When ordered LiTe0.5S0.5 (Cm) is calculated with PBEsol (remark: doubtful: it relaxed to a cell whose proportions differ from the given one's by over 8%), the static dielectric constant is 18.2. When Rb2KTcO4 (I-4) (under 5 GPa) is calculated with r2SCAN, the static dielectric constant is 6.8. We ran r2SCAN on RbCdYBr6 (P312) and found that its static dielectric constant is 6.7. We ran PBEsol on BeMgCd2Se4 (P-42m) and found that its static dielectric constant is 9.5. When Mg2CuGaS4 (I-42m) is calculated with PBEsol, the static dielectric constant is 8.4. We ran r2SCAN on CsInW2O8 (P-3m1) (-1% biaxial strain in the (10-10) plane) and found that its static dielectric constant is 5.5. We ran PBEsol on Mg5CdS2Se2Te2 (P1) and found that its static dielectric constant is 8.0. When SrPbTeO6 (P312) (+3% shear strain between [0001] and [11-20]) is calculated with PBEsol, the static dielectric constant is 11.2. We ran r2SCAN+D3(BJ)-ATM on CsAcTeSe (R3m) and found that its static dielectric constant is 10.7. We ran r2SCAN on NaAgPbSnCl6 (R3) and found that its static dielectric constant is 20.4. When LaY3Pd4O10 (Pm) (+2.4% biaxial strain in the (001) plane) is calculated with PBEsol (remark: doubtful), the static dielectric constant is 20.6. When SrSnF6 (R-3) is calculated with r2SCAN, the static dielectric constant is 4.3. When CsBaCO3F (P-6m2) is calculated with r2SCAN+D4, the static dielectric constant is 8.0. We ran PBEsol on Ga4P3Sb (I-42m) (remark: doubtful) and found that its static dielectric constant is 14.5. When calcium hexafluorosilicate (Fm-3m) is calculated with PBEsol, the static dielectric constant is 4.6. We ran PBEsol on CdSc2S4 (P-42m) (constrained to the CdAl2S4 lattice) and found that its static dielectric constant is 10.2. We ran r2SCAN on ordered CaSe0.25Te0.75 (Cmmm) ([010] axis strained uniaxially by -1.5%) and found that its static dielectric constant is 11.8. When Sr2LaNbO6 (R-3) is calculated with PBEsol, the static dielectric constant is 56.3. When Sr(La0.5Nb0.5)O3 (alloy, P21/c) is measured, the static permittivity is 27.5 (ceramic, at 8.3 GHz). When AuBO2 (Cc) is calculated with PBEsol (remark: doubtful), the static dielectric constant is 6.0. When CaMg3Se4 (Cm) ([010] axis strained uniaxially by -1.2%) is calculated with PBEsol, the static dielectric constant is 7.4. When Ca2AuO2Br (R-3m) is calculated with r2SCAN, the static dielectric constant is 8.7. We ran PBEsol on ordered Mg0.5Cd0.5SiAs2 (I-4) ([110] axis strained uniaxially by -1.2%) (remark: doubtful) and found that its static dielectric constant is 13.9. When BaLa2HfO6 (R3) (constrained to the SrLa2HfO6 lattice) is calculated with r2SCAN, the static dielectric constant is 16.6. We ran PBEsol on Zr3GeO8 (I-42m) and found that its static dielectric constant is 24.6.